hexagonal intermetallic MgYAg(10-10) slab in P-62m, No. 189, d_slab = 13.1 Å by r²SCAN -> mean distance to the nearest neighbour 2.907 Å, distance between the film's outermost nuclei 11.75 Å, shortest distance between two atoms 2.787 Å